{"compound": "tungstenite (tungsten disulfide)", "space_group": "P6_3/mmc", "system": "lead dopant on a tungsten site", "method": "r²SCAN+rVV10", "shortest Pb–S separation, defect charge -1 [Å]": 2.57, "displacement of Pb from the lattice site in charge state -1 [Å]": 0.08, "shortest Pb–S separation, defect charge -2 [Å]": 2.57, "displacement of Pb from the lattice site in charge state -2 [Å]": 0.13}